[LAK with a full core hole on r2SCAN geometries] a-InGaZnO4, O atom (neighbours Zn at 1.89 Å (which has 4 O), Ga at 1.97 Å (4 O), In at 2.37 Å (6 O), In at 2.37 Å (6 O); 1.89 Å from the defect) at an O vacancy (charge 0; the missing O was bonded to 1 In and 2 Ga; nearest metals Ga at 1.6 Å, Ga at 1.8 Å, In at 2.3 Å, Zn at 2.9 Å and Zn at 3.0 Å) (remark: such values missed their lab check; a learned potential made the glass): O K-edge NEXAFS onset shift referenced to the same atom without the defect = -0.51 eV, O K-edge XAS centroid shift vs. the same atom in the defect-free structure = -0.18 eV